First-principles data

compound & space group & system & theory & remark & result \\
\hline
orthorhombic Cu2GaMnSe4 & Aem2 & - & PBEsol+DMFT & not the ground state & largest local d moment surviving at long times in the paramagnet 4.288 μB; largest unscreened (instantaneous) d-shell local moment 4.353 μB \\
orthorhombic Fe6Ge6Ni & Immm & - & PBEsol+DMFT & - & largest local d moment surviving at long times in the paramagnet 1.409 μB; largest unscreened (instantaneous) d-shell local moment 2.107 μB; mass enhancement m*/m 3.488 \\
rhombohedral GdGe2NiSn4 & R-3m & - & PBEsol+DMFT & - & largest local d moment surviving at long times in the paramagnet 0.021 μB; largest unscreened (instantaneous) d-shell local moment 0.962 μB; mass enhancement m*/m 1.041 \\
NbPt2 & Immm & - & PBEsol+DMFT & - & largest local d moment surviving at long times in the paramagnet 0.101 μB; largest unscreened (instantaneous) d-shell local moment 1.721 μB; mass enhancement m*/m 1.060 \\
orthorhombic CoMnSb3 & Cmmm & in the MnCoBi3 lattice & PBEsol+DMFT & - & largest local d moment surviving at long times in the paramagnet 3.727 μB; largest unscreened (instantaneous) d-shell local moment 3.836 μB \\
monoclinic ordered FeGe2Se0.5Te2.5 & C2/m & - & PBEsol+DMFT & - & largest local d moment surviving at long times in the paramagnet 2.750 μB; largest unscreened (instantaneous) d-shell local moment 2.880 μB \\
L10 CoPt & - & (001) plane strained biaxially by -0.75% & PBEsol+DMFT & - & largest local d moment surviving at long times in the paramagnet 1.200 μB; largest unscreened (instantaneous) d-shell local moment 1.772 μB; mass enhancement m*/m 2.682 \\
Mn4Pt2CuAg & C222 & - & PBEsol+DMFT & - & largest local d moment surviving at long times in the paramagnet 3.683 μB; largest unscreened (instantaneous) d-shell local moment 3.814 μB \\